{"compound": "Ba2Ga2AlSi", "space_group": "P-4m2", "method": "r2SCAN+D3(BJ)", "remark": "doubtful: it includes the strain energy of another functional's geometry", "mixing energy relative to BaGaAl and BaGaSi in the P4/nmm structure [meV atom⁻¹]": 15.09}